First-principles data

We ran r²SCAN+rVV10 on Br5CsCuY in C2/c and found that its hole effective mass along the b axis is 3.4 m_0, its hole effective mass at 4° from the a axis is 5.2 m_0 and its mh at 4° to the (001) plane normal is 21 m_0.
We ran r2SCAN on MgCr2O7 in P21 and found that its valence-band hole effective mass at an angle of 6° to the reciprocal axis a* is 7.2 m_0, its hole effective mass along the b axis is 7.3 m_0 and its hole eff. mass (6° from c) is 26 m_0.
When KNp2Br6 in C2/m is calculated with r²SCAN+rVV10, the hole effective mass along the b axis is 3.0 m_0, the hole mass mh at 2 degrees from [10−1] is 3.9 m_0 and the hole mass mh at 3 degrees from [101] is 15 m_0.
When K3NaO6Sn2 in C2/m is calculated with r2SCAN, the hole mass mh at 6 degrees from [101] is 2.9 m_0, the hole effective mass along the b axis is 8.0 m_0 and the hole mass mh at 13 degrees from [10−1] is 11 m_0.
We ran r²SCAN+rVV10 on Bi2Ca2SSr2 in I4/mmm and found that its basal-plane hole effective mass is 1.2 m_0 and its hole effective mass along [001] is 0.19 m_0.
We ran r²SCAN+U on FLi2NiO4P in Pnma and found that its hole effective mass along the b axis is 2.5 m_0, its hole effective mass along [001] is 4.8 m_0 and its hole effective mass along the a axis is 6.1 m_0.
We ran r²SCAN+rVV10 on AgIn4GaSe8 in P-42m and found that its basal-plane hole effective mass is 0.88 m_0 and its hole effective mass along [001] is 37 m_0.
We ran r2SCAN on AsBiGa2O6 in C2/c and found that its hole eff. mass (16° from c) is 2.6 m_0, its hole effective mass along the b axis is 4.7 m_0 and its valence-band hole effective mass at an angle of 16° to the reciprocal axis a* is 14 m_0.
When K2NpPbSe4 in P2/m is calculated with r²SCAN+rVV10, the valence-band hole effective mass at an angle of 8° to the reciprocal axis a* is 0.44 m_0, the hole effective mass along the b axis is 1.3 m_0 and the hole eff. mass (8° from c) is 2.8 m_0.
We ran r2SCAN on O6PoRb6 in R-3 and found that its basal-plane hole effective mass is 9.1 m_0 and its hole effective mass along [001] is 16 m_0.
We ran r2SCAN on TbPS4 (terbium thiophosphate) in I4_1/acd and found that its basal-plane hole effective mass is 2.2 m_0 and its hole effective mass along [001] is 1.1 m_0.
When Al6B4Cu2O17 in Cm is calculated with r2SCAN, the hole effective mass along the b axis is 35 m_0.
When AgSe2Y in P-42_1m is calculated with r2SCAN, the basal-plane hole effective mass is 0.60 m_0 and the hole effective mass along [001] is 0.58 m_0.
We ran r²SCAN+U+rVV10 on Cs2VCl4 in I4/mmm and found that its basal-plane hole effective mass is 19 m_0.
When F6Li2SnZn in R3 is calculated with r2SCAN, the basal-plane hole effective mass is 2.4 m_0 and the hole effective mass along [001] is 2.9 m_0.
We ran r²SCAN+rVV10 on C4H11N9O8 in P-1 and found that its hole mass mh at 11 degrees from [1−10] is 3.6 m_0 and its hole effective mass at 28° from the a axis is 11 m_0.
We ran r2SCAN on O14P2Pb3TeZn3 in P321 and found that its basal-plane hole effective mass is 5.6 m_0 and its hole effective mass along [001] is 5.7 m_0.
When C8H9NO6 in P-1 is calculated with r²SCAN+rVV10, the hole mass mh at 2 degrees from [1−10] is 1.9 m_0 and the hole mass mh at 13 degrees from [110] is 34 m_0.
We ran r²SCAN+U on AgCo2F8Li in Cmmm and found that its hole effective mass along the a axis is 0.19 m_0 and its hole effective mass along [001] is 2.7 m_0.
We ran r2SCAN on K2O6PuRb3 in C2/m and found that its hole mass mh at 12 degrees from [101] is 4.3 m_0, its hole effective mass along the b axis is 9.0 m_0 and its hole mass mh at 12 degrees from [10−1] is 9.2 m_0.
We ran r²SCAN+rVV10 on Rb2Np2SnSe6 in C2/m and found that its hole effective mass along the b axis is 3.1 m_0 and its hole effective mass along the a axis is 7.3 m_0.
We ran r²SCAN+U+rVV10 on Ag2Br6CrNa in R3 and found that its basal-plane hole effective mass is 4.3 m_0 and its hole effective mass along [001] is 3.2 m_0.
When AsNb2Ru2Sb in Pm is calculated with r2SCAN, the hole effective mass along the b axis is 0.61 m_0, the hole effective mass at 8° from the a axis is 0.73 m_0 and the mh at 8° to the (001) plane normal is 0.80 m_0.
We ran r²SCAN+rVV10 on CsK4CuAs2 in P63/mmc and found that its basal-plane hole effective mass is 6.8 m_0 and its hole effective mass along [001] is 11 m_0.